Computed values

[r²SCAN+rVV10] CsCuSe4 (P212121), (012) surface (remark: may be polar): surface energy = 0.3 J/m2
[r²SCAN+rVV10] glaserite-type K1.5Na0.5SeO4 (P-3m1): calculated band gap = 4.7 eV
[HSE06] Ba2Cu2S3 (C2/m): formation energy = -1.4 eV/atom
[r2SCAN] Co2Si-type distrontium germanide: formation energy = -0.7 eV/atom
[r2SCAN] La3Rh4Ge4 (Immm): formation energy = -1.0 eV/atom
[HSE06 with spin-orbit coupling where it matters, averaged at 300 K, over all directions] Sr3Si2As4 (C2/c): mean hole mass in HSE06 = 0.62 mₑ
[r2SCAN] Sc5WRu6 (Cmmm): density = 8.79 g/cm³, energy above competing phases = -14 meV/atom, cohesive energy = 6.05 eV/atom, states at Fermi level = 0.42 per eV per atom
[r2SCAN] Lu7Y8VO16(O2)8 (Cm): calculated band gap = 2.0 eV
[r2SCAN] WPd72Si23 (P1): net magnetic moment = 0.0 μB/atom
[r2SCAN] TlYW2O8 (C2/c): density = 8.19 g/cm³, energy above competing phases = -38 meV/atom, cohesive energy = 6.33 eV/atom
[r2SCAN] YZr3N (Pm-3m): volume = 20 Å³/atom
[r2SCAN] AcNi2Ge (Pnma): formation energy = -0.4 eV/atom